Simulation summary

Task: estimate the DFT (r2SCAN) result for an In atom (bonded to 5 O and 1 H; to 6 O without the defect; 1.80 Å from the defect) at an O vacancy holding one H (charge -1; as H on metal; the missing O was bonded to 2 In, 1 Ga and 1 Zn; nearest metals Zn at 1.6 Å, In at 2.0 Å, In at 2.7 Å, Ga at 3.3 Å and Zn at 3.4 Å) in amorphous InGaZnO4 of low density (5.53 g/cm³) (remark: not checked against measurements; a learned potential made the glass; metals trap two of the electrons, and in HSE06 such forms are almost never as stable as charge +1; includes a lasting rearrangement of the glass; without the cell's charged background, about 0.2 eV higher per unit of positive charge; with the core hole its sign may differ).
Answer: initial-state In 1s binding-energy shift (relative to its element's mean in the defect-free film) -0.04 eV and initial-state In 1s binding-energy shift (relative to the same atom without the defect) 0.19 eV

Task: estimate the r2SCAN+rVV10 with HSE06 band edges result for a Cu-on-Ge substitution (Cu_Ge) in ordered GeSe0.75S0.25 (space group P-1, triclinic) (ordered alloy, 2i site coordinated by 1 S and 2 Se, mean distance 2.53 Å) (remark: less sure for a partly filled d or f shell; may be too deep; only probably shallow; this method missed its lab check).
Answer: transition level above valence band (0/-1) 0.06 eV and transition level below conduction band (0/-1) 1.40 eV

Task: estimate the RPBE//r2SCAN+rVV10 result for the reaction pyrrole → C4H4N* + H* (by C-H scission, with the H going to the surface's N) on pristine TiN(100) (lateral cell area: 1.16 nm²) (remark: not checked against measurements; its electronic state is in doubt).
Answer: reaction energy (from the separated reactants to the adsorbed products) 1.18 eV

Q: What does DFT (PBEsol) give for a single Al adatom on bare GaN(10-10) (remark: the same calculation in r2SCAN+rVV10 missed its lab check on metal adatoms)?
A: The adsorption energy from the free atom (negative if bound) is -2.955 eV.

Q: What does PBE0-D3(BJ)/SMD//B3LYP-D4 give for the In-O bond-breaking step in wet etching of In2O3 (modeled by the In(OH)F(H2O)-OIn(OH)2(H2O) cluster) by liquid water (hydrolysis in pure water, 3 additional explicit water molecules) (remark: this method missed its lab check; includes the metal's uptake of water; the metal may hold too few waters; forms with a further bridge, which can be much lower, were left out)?
A: The Gibbs energy of the reactant complex relative to the separated reactants (25 °C) is -42.4 kJ/mol, the Gibbs energy of the transition state relative to the separated reactants (In-O breaks, 25 °C) is -0.8 kJ/mol and the Gibbs energy of the product complex relative to the separated reactants (25 °C) is -15.4 kJ/mol.

Task: estimate the rev-vdW-DF2 result for (CH3)3CN adsorbed on Mo(110) precovered with 7.1 Cl per nm² (1.12 nm² cell) (remark: this method missed its lab check on clean surfaces).
Answer: formation energy (against CH4(g), NH3(g) and H2(g)) 1.92 eV and change in adsorption energy from the clean surface (positive if weaker) 1.25 eV

Task: estimate the HSE06 ΔSCF on r2SCAN+rVV10 geometries result for a C atom (in C4H10Ga; bonded to 3 H and C; C-C 1.53 Å) of reacted GaEt3 (split into C4H10Ga (on Al and O) and C2H5 (on Al)) on bare α-Al2O3(0001) (coverage 0.73 per nm²) (remark: its lab check passed, but had no case like this; other products may be lower).
Answer: core-level C 1s binding energy (from the vacuum level of the adsorbate-free surface, calibrated to one measured line) 290.98 eV

Task: estimate the optB88-vdW//r2SCAN+rVV10 result for dichlorobis(cyclopentadienyl)hafnium adsorbed on a full inhibitor layer of bis(dimethylamino)dimethylsilane (bound by SiMe2(NMe2)2 + H* → SiC4H12N* + C2H7N; 1.7 per nm²), less one molecule per cell, on amorphous HfO2 with 6.7 OH/nm² (lateral cell area: 1.19 nm²) (remark: not checked against measurements; one patch of a glass that a learned potential made).
Answer: molecular adsorption energy (negative if bound) -1.55 eV

Q: What does DFT (r2SCAN) give for MgAl2 (space group I41/amd) (remark: not checked against measurements)?
A: The share of the Fermi surface area (open sheets) is 78 %, the share of the Fermi surface area (closed electron pockets) is 7 % and the share of the Fermi surface area (closed hole pockets) is 13 %.

Task: estimate the B2GP-PLYP-D3(BJ)//ωB97X-D3(BJ) result for the gas-phase ion-pair formation e⁻ + GaMe2(nPr) → GaMe2⁺ + nPr⁻ + e⁻ (remark: not checked against measurements).
Answer: thermochemical threshold energy at 0 K 9.04 eV

Q: What does DFT (r2SCAN) give for the recoil ejection of SiH3 from the surface of Si(111), with one H on each top Si atom, then modified (added H: 5.2 per nm²) (recoil group: whole SiH3, direction: outward normal, surface attachment: 1 Si-Si bond, depth of group's Si below highest atom: 0.55 Å, cell: 1.15 nm², temperature: 0 K) (remark: Bader's method divides the host's own bonds unreliably)?
A: The Bader charge of the kicked Si (before the kick) is 1.90 e and the mean Bader charge of the Si bonded to it (before the kick) is -0.06 e.

Q: What does HSE06 on r2SCAN geometries give for an O atom (bonded to 2 In and 2 Zn; 3.69 Å from the defect) at interstitial H (charge -1; as a hydroxyl; nearest metals Zn at 2.2 Å, Zn at 2.3 Å, In at 2.5 Å, Zn at 2.7 Å and Zn at 2.9 Å) in amorphous phase of In-Ga-Zn-O with 1:1:4 cation stoichiometry (remark: such values missed their lab check; a learned potential made the glass; metals trap two of the electrons, and in HSE06 such forms are almost never as stable as charge +1; includes a lasting rearrangement of the glass)?
A: The quadrupole coupling C_Q of ¹⁷O is 3.30 MHz.

Task: estimate the LAK on r2SCAN geometries result for a Zn atom (neighbours O at 1.88, 1.98, 1.99 and 2.05 Å; nearest metal Zn at 2.83 Å; 4.65 Å from the defect) at an O vacancy (charge +1; the missing O was bonded to 1 Ga and 3 Zn; nearest metals Zn at 1.6 Å, Zn at 1.7 Å, Zn at 2.4 Å, Ga at 3.1 Å and Ga at 3.3 Å) in amorphous oxide of Ga and Zn in the atomic ratio 1:1 (remark: not checked against measurements; a learned potential made the glass; the isotropic part lacks core polarization; this form is never the stable one in HSE06).
Answer: isotropic ⁶⁷Zn hyperfine coupling 9.7 MHz, principal ⁶⁷Zn hyperfine value (smallest in size) 9.0 MHz, principal ⁶⁷Zn hyperfine value (middle in size) 9.4 MHz and principal ⁶⁷Zn hyperfine value (largest in size) 10.6 MHz

Task: estimate the DFT (r2SCAN) result for ferroelectric orthorhombic (Pca2_1) Hf0.75Zr0.25O2 with 1.56% uncompensated oxygen vacancies (per O site) (no applied stress, Hf24Zr8O63 quasirandom supercell (one configuration), homogeneous reversal via polar-spacer layer interchange) (remark: the same calculation in r2SCAN+rVV10 missed its lab check; another path to the same state is lower; real films switch at far lower fields).
Answer: intrinsic coercive field from the path's steepest slope (forward) 14.2 MV/cm and intrinsic coercive field from the path's steepest slope (backward) 13.8 MV/cm

Q: What does rev-vdW-DF2//r2SCAN+rVV10 give for the etch step (*N)2SiF2 + COF2(g) → (*N)SiF3 + *N(COF) (COF2 breaking the Si-N back bond; once the site has reacted with 1 HF; the site also has a dative bond to *NH2) on β-Si3N4(0001) with NH2 and NH coverages of 6.0 and 6.0 nm⁻² (periodic slab with a lateral area of 1.50 nm²) (remark: not checked against measurements)?
A: The adsorption energy before reaction (negative if bound) is -0.40 eV and the reaction energy (from the separated reactants to the product) is 0.04 eV.

Task: estimate the r2SCAN+rVV10//rev-vdW-DF2 result for SiCl adsorbed on the mixed cobalt/silicon-terminated (100) face of CoSi already covered with 10.2 oxygen atoms per square nanometer (simulation cell of 1.17 nm² in the surface plane) (remark: the same calculation in rev-vdW-DF2 missed its lab check on clean surfaces; the surface itself rearranges; the energy of spin polarization is rev-vdW-DF2's; the layer rearranges into a lower form than its reference; an adsorbed state may be short-lived; the layer has a lower arrangement that the search missed; may include a further rebuilding of the surface; the slab's lower magnetic state isn't used).
Answer: formation energy (against SiH4(g), HCl(g) and H2(g)) -1.96 eV and change in adsorption energy from the clean surface (positive if weaker) -0.44 eV

Q: What does DFT (r2SCAN) give for c-Si (Fd-3m) at a substitutional C doping level of 7.7×10²⁰ cm⁻³ (atomic fraction 1.56%) (periodic neutral impurities, r2SCAN lattice of the undoped host) (remark: not checked against measurements)?
A: The calculated change in the band gap from the dopants' lattice strain alone is -0.032 eV.

Q: What does B3LYP-D4/C-PCM with no outer waters give for [Al(C3H3O4)(H2O)4]²⁺(aq) (octahedral, singlet, ligand bound by 2 carboxyl O, protonated at carboxyl O; ligand, in any protonation state: malonate)?
A: The highest harmonic wavenumber is 3803 cm-1.

Task: estimate the r2SCAN with semicore states result for an In atom (bonded to 5 O at 2.08 to 2.22 Å) in amorphous phase of In-Ga-Zn-O with 5:1:6 cation stoichiometry (undefected host, quenched structure no. 1) (remark: such values missed their lab check, which had only other elements; a learned potential made the glass).
Answer: quadrupole coupling C_Q of ¹¹⁵In 238 MHz

Task: estimate the rev-vdW-DF2 result for cyclo[CH2CH2CH2CHCH]* → cyclo[CH2CH2CHCHCH]* + H* on Ru(10-15).
Answer: C-H distance in the transition state (breaking bond) 1.44 Å, magnitude of the transition state's imaginary frequency (rigid slab) 785 cm-1, net Bader charge on the adsorbate in the transition state -0.24 e and zero-point correction to the forward barrier -0.12 eV

Q: What does RPBE//rev-vdW-DF2 give for the reaction NbBr* + H* → Nb* + HBr* on Si-terminated NbSi2(10-12) (remark: only an estimate, as no saddle converged; the top lies below the separated reactants or products)?
A: The activation barrier from the separately adsorbed reactants is 2.38 eV.

Task: estimate the transition-state theory on r2SCAN+rVV10 result for a single adatom of Mo on W(110) with one quarter of its top-layer sites taken by Si (remark: not checked against measurements; the added element's arrangement is assumed).
Answer: rate per path of hopping in the easiest direction (25 °C) 1.2e-08 s⁻¹, rate per path of hopping in the easiest direction (100 °C) 0.00017 s⁻¹, rate per path of hopping in the easiest direction (250 °C) 8.6 s⁻¹ and rate per path of hopping in the easiest direction (400 °C) 3500 s⁻¹

Task: estimate the PBEsol on HSE06 geometries result for a Si-on-Hf substitution (Si_Hf) in ordered Hf0.5Zr0.5O2 (space group Pc, monoclinic) (polar orthorhombic phase, Hf and Zr in alternate (001) planes, charge -1, spin 1/2, about C1 symmetry, nucleus: O with 2 Zr at 2.08 to 2.13 Å and 1 Hf at 2.15 Å, 2.64 Å from the atom with the most spin).
Answer: isotropic ¹⁷O hyperfine coupling a -41.3 MHz, axial ¹⁷O hyperfine coupling b (A∥ = a + 2b) -3.85 MHz, quadrupole coupling eQVzz/h of ¹⁷O -0.85 MHz and net spin on the atom (in its Voronoi cell) 0.047 electrons

Task: estimate the DFT (r2SCAN) result for germanium (space group Fd-3m, cubic) (hydrostatic tensile loading).
Answer: shortest Ge-Ge distance (among the unstrained crystal's neighbours, at the highest stress) 2.85 Å and longest Ge-Ge distance (among the unstrained crystal's neighbours, at the highest stress) 2.85 Å